When PtSnS4 in P-3m1, No. 164 is calculated with GW (G0W0@PBEsol), the calculated VBM–CBM gap is 1.1 eV.